First-principles data

Crystal	Space group	System	observed	Method	Calculated energy band gap [eV]
Cr2 Mo1 Nb2 Ta1	Cmmm, orthorhombic	-2.4% biaxial strain in the (010) plane	-	PBEsol	0.00
Ge3Si5	P-4m2	+2.4% biaxial strain in the (110) plane	-	HSE06	0.73
silicon(IV) oxide	C2, monoclinic	-	SiO2 (α-quartz, P3121): band gap = 8.9 eV	LDA	5.52
Al6 Pd1 Sc2	P-3m1, trigonal	-	-	HISS	0.00